Calculated properties

crystal & space group & method & Debye temperature Θ$_{D}$ from the average sound velocity [K] \\
\hline
TaNbAs2 & Cm & PET-OMat-S (machine-learned potential) & 382.7 \\
ordered CdS$_{0.25}$Te$_{0.75}$ & #25 & LDA & 175.2 \\